DFT results

According to PET-MAD corrected by r2SCAN, by classical dynamics at 300 K, O6 Ta1 Tl1 W1 [Ima2] has a linear thermal expansion at 300 K in dynamics under a potential corrected by DFT of 2.4 10⁻⁶/K.
At the DFT (PBE) level, skutterudite RhSb3 shows a density of 7.55 g/cm³, an energy above competing phases of -52 meV/atom, a cohesive energy of 3.84 eV/atom and a states at Fermi level of 0.01 per eV per atom. When it is measured, the density is 7.9 g/cm³ (skutterudite, 298 K, X-ray density).
According to r2SCAN+rVV10, Cl6 Cs2 Th1 [Fm-3m] has a net moment of 0.00 μB per atom.
At the HSE06 hybrid DFT level, Al1 Cu1 Te4 Zn2 [I-42m] shows a calculated band gap of 2.26 eV.